the IrSi(011) slab with one Nb atom substituted at the Ir site 0.6 Å below its Si-terminated surface (indices refer to a cell with b < a < c) was studied in rev-vdW-DF2, where its height of Nb above the clean surface's top atoms equals -0.12 Å, its displacement of Nb from the lattice site equals 0.48 Å, its distance from Nb to the nearest Si equals 2.51 Å, its distance from Nb to the nearest Ir equals 2.62 Å, its Bader charge of Nb equals 1.02 e and its largest displacement of a host atom equals 0.26 Å.

Within rev-vdW-DF2, the (112) slab of tetragonal MoSi₂ with one Nb atom substituted at the Mo site 1.1 Å below its Si-terminated surface is found to have a height of Nb above the clean surface's top atoms of -1.03 Å, a displacement of Nb from the lattice site of 0.12 Å, a distance from Nb to the nearest Si of 2.55 Å, a Bader charge of Nb of 0.74 e and a largest displacement of a host atom of 0.10 Å.